DFT results

Ca2Rh3As (R-3m), -1% biaxial strain in the (0001) plane by PBEsol (remark: without LO-TO splitting) => top zone-centre optical mode 285 cm⁻¹